r²SCAN on r²SCAN+rVV10 geometries run on m-ZrO₂ (1̄11) slab in vacuum (P21/c, 6 cation layers), 2×1 cell, bare, doped with 2 Y for Zr and 1 O vacancy per 89 Å² cell, dopants in the second cation layer (remark: not checked against measurements; includes a move of the O vacancy to the surface) finished: dopant formation energy with bixbyite Y₂O₃ as source and monoclinic ZrO₂ as sink = 0.426 eV per Y, change in vacuum-level discontinuity on dopant incorporation (surface near the dopants minus remote surface) = -0.31 eV
optB88-vdW//rev-vdW-DF2 run on Al(C2H5)3I adsorbed on Al/Cu-terminated η2-CuAl(001) (axes b < c < a) (remark: the same calculation in rev-vdW-DF2 missed its lab check) finished: formation energy relative to Al(s), CH₄(g), HI(g) and H₂(g) = 0.93 eV
DFT-r2SCAN run on Al₃Ru₂ (space group I4/mmm), Ar bound to the Ru vacancy, Ar next to 9 Al and 5 Ru, including the vacancy's formation, Ar taken from Ar gas, removed Ru referred to the pure element (remark: not checked against measurements) finished: heat of solution without zero-point correction = 8.81 eV, solution energy E_sol including zero-point energy = 8.84 eV
HISS run on cubic Y2O3 (space group Ia-3), vacancy of Y, on the Y site with 6 O neighbours at a mean 2.28 Å, net spin 2 μB at charge +1 and 1 μB at charge 0 (remark: such values missed their lab check) finished: emission FWHM at 0 K for electron capture in charge state +1 = 0.57 eV
r²SCAN+rVV10 run on Si(110) covered with hydrogen except at the reacting site, band of the Ge-B stretch of BH2 bonded to Ge (one mode per cell) at the reacting site after the step BH3(g) → BH2* + H* (at two bonded surface atoms (bare Ge and bare Ge)), 1.3 nm² cell (remark: the product may have lower forms) finished: harm. freq. = 581 1/cm, harmonic vibrational frequency upon H-to-D isotopic substitution = 538 1/cm
r²SCAN on HSE06 geometries run on α-quartz silicon(IV) oxide, mercury substitutional on silicon (Hg_Si), charge +1, spin 3/2, about C1 symmetry, nucleus: Si with 4 O at 1.59 to 1.69 Å, 3.96 Å from the atom with the most spin (remark: a lower, rearranged state exists; the ground state is unsure; the isotropic part lacks core polarization) finished: isotropic part of the ²⁹Si hyperfine tensor = 8.72 MHz, ²⁹Si anisotropic hyperfine parameter b (with A∥ = a + 2b) = -0.19 MHz
r²SCAN+rVV10 run on free-standing (001) slab of polar orthorhombic (Pca21) ZrO₂ with 3 cation layers, polar axis c, bare (remark: not checked against measurements; it may have no barrier to the lower form; only metastable) finished: polar displacement in the middle of the film as a fraction of the bulk value, along the bulk displacement direction = 41 %, magnitude of the lateral cation–anion polar displacement at the film's mid-thickness = 0.026 Å, polar displacement of cations relative to anions at the film center, toward the positive surface = 0.118 Å
DFT-HSE06 run on rutile TiO2 (space group P42/mnm), Ga on Ti's site next to a vacancy of O, charge 0, spin 1/2, about C1 symmetry, nucleus: Ga with 5 O at 1.83 to 1.95 Å, part of the defect, 7.3 Å from the atom with the most spin (remark: the defect's images may have set the spin's place; the isotropic part lacks core polarization) finished: isotropic hf interaction constant a of ⁶⁹Ga = 0.38 MHz, ⁶⁹Ga anisotropic hyperfine parameter b (A∥ = a + 2b) = -0.03 MHz
DFT-r2SCAN run on HfZrO4 (space group Pc), interstitial N, net spin 1 μB at charge 0 and 0 μB at charge -1 (remark: other motions may carry the capture; one vibration describes it poorly; such barriers missed their lab check, and real ones can be far lower) finished: Marcus electron-capture barrier, q = 0 = 0.17 eV
LDA on r²SCAN+rVV10 geometries run on isolated GaN(0001) slab of 7 cation planes built from the P6_3mc wurtzite phase, 2×2 cell, with 3 × (OH⁻ added on the positive face and H⁺ added on the negative face), doped with 1 Al for Ga per 35 Å² cell, dopants in the outermost cation layer at the polarization's negative face (remark: not checked against measurements; sensitive to the arrangement of H) finished: change in vacuum-level offset upon doping (positive-polarization face minus negative-polarization face) = 0.10 eV
RPBE//rev-vdW-DF2 run on CH₃CH₂OH* → CH₃CHOH* + H* on Ru(0001) with 1.9 chd per nm², 1.59 nm² cell, chd: 1,3-cyclohexadiene finished: reverse barrier height, Eb,rev, from products at infinite separation on the surface = 0.83 eV
r²SCAN+rVV10 run on θ-TaN(0001), with a full layer of NH in the places of the next N, reaction N-H* + MoO2Cl2 → N-MoO2Cl* + HCl (first ligand exchange), 0.89 nm² cell (remark: not checked against measurements; a structure isn't fully relaxed; its electronic state is in doubt) finished: binding energy before reaction (negative if bound) = -0.98 eV, E_rxn with the gaseous product still adsorbed, relative to the separated reactants = -1.62 eV, desorption energy of the volatile product = 0.53 eV
LAK on r²SCAN geometries run on amorphous multicomponent oxide with In, Ga and Zn cations in a mole ratio of 5:1:6, O atom (bonded to 1 In and 3 Zn; to 1 In and 2 Zn without the defect; 3.84 Å from the defect) at interstitial H (charge +1; as a hydroxyl; nearest metals Zn at 2.4 Å, Zn at 2.4 Å, In at 2.6 Å, Ga at 2.7 Å and In at 2.9 Å) (remark: such values missed their lab check; a learned potential made the glass) finished: ¹⁷O NMR quadrupolar coupling parameter C_Q = 1.66 MHz
r²SCAN+rVV10 run on bare (110)-oriented Mo, gain peak (mostly the antisymmetric stretch of H bonded to Mo and Si) in the infrared difference spectrum (after less before, reacting groups only, field normal to the surface, 20 cm-1 line width) of the step SiH4 → SiH3* + H*, 1.1 nm² cell (remark: not checked against measurements; the product may have lower forms) finished: gain in integrated IR intensity per cell, taken as that of one line of matching height = 3.0 km/mol
HSE06 on r²SCAN+rVV10 geometries run on polar orthorhombic (Pca21) Hf₀.₅Zr₀.₅O₂, (101) film at -3% biaxial strain, one quasi-random Hf16Zr16O64 cell, uniform polarization reversal with oxygen crossing the cation planes, through Pbcm (remark: not checked against measurements) finished: barrier height for polarization switching = 142.0 meV per formula unit
DFT-r2SCAN run on C interstitial at the asymmetric Σ75 (3 4̄ 0)/(2 1̄1 10) grain boundary in fcc Ir (misorientation 52.2°), site ranked 113 of 160 from the most stable by a learned potential, 0.9 solute atoms per nm² finished: shortest C–Ir interatomic distance = 1.90 Å, net atomic charge of the C solute from Bader analysis = -0.46 e, atomic volume of the C solute (Voronoi) = 10.1 Å3